With r2SCAN+rVV10 on rescaled rev-vdW-DF2 geometries, we obtain for a single Hf_Si defect 0.4 Å beneath the Si-terminated TaSi2(10-12) surface (remark: the same calculation in rev-vdW-DF2 missed its lab check on pure metals) a substitution energy of Hf for Si relative to bulk Hf and bulk Si of 0.89 eV and an E_seg (vs. equivalent site 4.2 Å deep, negative when this site is preferred) of -0.71 eV.
With r2SCAN+rVV10, we obtain for the reaction Si-C + HCl → Si-Cl + H-C of one molecule with one Si-C bond in hydrogenated amorphous silicon carbonitride (SiCN:H) with 39% H (modelled as Si36N22C28H54) (at one 1.85 Å bond picked as typical, with the attacked Si bonded to 1 H, 1 N and 2 C, and the leaving C to 1 H and 3 Si at angles of 106°, 110° and 116° to the bond, with the molecule beside it, before it reacts) (remark: the glass is a bond-switching model) a Si(attacked)–C(leaving) distance of 1.85 angstrom, a separation between the Si under attack and the incoming molecule's Cl of 4.50 angstrom, a r(Cl_mol···H_transferred) of 1.30 angstrom and a distance between the leaving C and the transferred H of 4.54 angstrom.
With harmonic transition-state theory on optB88-vdW//rev-vdW-DF2, we obtain for the elementary step Ru(CH3C(CH2)CHC(CH2)CH2)(ads) → Ru(ads) + CH3C(CH2)CHC(CH2)CH2(ads) on the Ru(10-15) surface (remark: the same calculation in rev-vdW-DF2 missed its lab check on barriers; an earlier saddle may be higher; no saddle, and the path may rise further) a log10(kf/s⁻¹) at 200 °C of 6.5, a log10(kf/s⁻¹) at 300 °C of 7.5, a log10(kf/s⁻¹) at 400 °C of 8.3 and a log10 of the reverse rate constant in s⁻¹ at 300 °C, per site at unit coverages of 6.5.
Calculations on the aqueous cleavage of the Si-Br bond of SiH2(SiH3)-Br (a cluster model of silicon after a halogen's etch) by water (helped by HF) (3 further explicit waters, etchant at 1 mol/L, associative path) with LC-ωPBE-D3(BJ)/SMD//B3LYP-D4 (remark: this method missed its lab check; the change with temperature is unreliable; rough, as its top isn't a saddle) yield a log10 of the Eyring rate constant per bond (s⁻¹) at 80 °C and 1 M etchant of 6.8.
With rev-vdW-DF2, we obtain for the band of the wag of CH2 bonded to C and Si (mixed with the rock of CH3 bonded to C; one mode per cell) at the reacting site after the step O-H* + Si(nPr)(OMe)3 → O-Si(nPr)(OMe)2* + MeOH on α-cristobalite SiO2(101) with 4.9 single silanols per nm² (1.6 nm² cell) (remark: such values missed their lab check in r2SCAN+rVV10; the product may have lower forms) a vibrational frequency in the harmonic approximation of 1205 1/cm.
Calculations on a vacancy of Ga next to a vacancy of O in beta-Ga2O3 (C2/m) (charge -1, on the Ga site with 4 O at 1.84 to 1.87 Å, the Ga site with 4 O at 1.84 to 1.87 Å, the O site with 3 Ga at 1.84 to 1.94 Å and the Ga site with 4 O at 1.84 to 1.87 Å) with r2SCAN (remark: such values missed their lab check, which had only other elements) yield an initial-state ΔBE(Ga 2p) vs. defect-free crystal (single atom at r = 0.9 Å from defect center) of -0.64 eV, an initial-state ΔBE(Ga 2p) vs. defect-free crystal (single atom at r = 2.4 Å from defect center) of -0.92 eV and a Ga 2p ΔBE (initial state, defective minus perfect crystal, 2-atom average at 5.6 Å from the defect center) of 0.53 eV.
Calculations on the reaction Al(CH3)2Cl* + TiCl4* → Al(CH3)2Cl2* + TiCl3* on the Al-terminated Al3Ti(110) surface with RPBE//rev-vdW-DF2 (remark: this method puts whole depositions too far uphill; an adsorbate has partly split) yield a ΔE_rxn (species adsorbed separately) of -0.14 eV.
Calculations on an interstitial Hf atom in diamond cubic silicon (#227) (charge +2, spin 1, about C3v symmetry, nucleus: Si with 4 Si at 2.35 to 2.36 Å, 4.53 Å from the atom with the most spin, mean of 6 alike) with PBEsol on HSE06 geometries (remark: the ground state is unsure; the isotropic part lacks core polarization) yield a ²⁹Si a_iso of -11.0 MHz and an anisotropic part b of the silicon-29 hyperfine interaction (where A∥ = a + 2b) of -0.19 MHz.
Calculations on the reaction MoO2Br2 → MoOBr2* + O* on bare Mo(110) (1.12 nm² cell, gas at 10 Pa) with transition-state theory on r2SCAN+rVV10 (remark: this method missed its lab check on sticking probabilities; a higher saddle may lie on the way; a structure isn't fully relaxed; an unconfirmed saddle; the adsorbed molecule has a nearly broken bond; with estimated vibrations) yield a log10 of the forward prefactor in s⁻¹ at 250 °C, with the adsorbed state as the initial state of 12.9 and a base-10 logarithm of the unimolecular rate constant from the adsorbed state in s⁻¹ at 250 °C of 11.6.
With HSE06-D3(BJ)//r2SCAN+rVV10, we obtain for aniline adsorbed on OH-terminated amorphous Ta2O5 (4.7 OH nm⁻²) (in-plane cell area 1.27 nm²) (remark: not checked against measurements; one patch of a glass that a learned potential made; the slab has a lower form) a molecular adsorption energy (negative if bound) of -1.62 eV.
With r2SCAN-D4/SMD//B3LYP-D4, we obtain for Y–O bond cleavage in YCl2(H2O)-OY(OH)2(H2O) (a cluster model of Y2O3) by HF in aqueous solution (3 additional explicit water molecules, 1 M etchant, pathway in which the metal first binds the incoming group) (remark: this method missed its lab check; the change with temperature is unreliable; the metal has fewer neighbors than in many solids, so may react far more easily than its film; the metal may hold too few waters; ωB97M-V's barriers on metals are below measured ones; forms with a further bridge, which can be much lower, were left out) a log10 of the Eyring rate constant per bond (s⁻¹) at 80 °C and 1 M etchant of 7.0.
With HSE06, we obtain for O vacancy decorated with 2 H atoms near the amorphous Al2O3/amorphous InGaZnO4 interface (d_int = 0.4 Å (in a-Al2O3, from interface #2)) (remark: one site in one model; includes a wider rearrangement of the stack; an unsure charge correction; a lower structure may be missing; not checked against measurements) an E_bind(2 H) referenced to free atoms, positive for binding, q = +2 for both initial and final states of 4.94 eV.